DFT results

| formula | case | method | remark | infrared intensity (per cell, field normal to the surface) [km/mol] |
|---|---|---|---|---|
| hydroxylated α-cristobalite SiO₂(101) (single silanols, 4.9 OH/nm²) | band of the bend of OH bonded to Si (mixed with the Si-O stretch of OH bonded to Si; motion of the slab's own bonds; the lower in wavenumber of 2 such; 2 modes per cell) at the reacting site after the step La-O-H* + HfCl4 → La-O-HfCl3* + HCl (earlier: LaCp3 binds at O-H and loses Cp as CpH, then H2O replaces the grafted group's Cp with OH, releasing CpH (twice)), 1.6 nm² surface cell | r²SCAN+rVV10 | not checked against measurements; the product may have lower forms; less sure, as it couples to atoms that were held | 82 |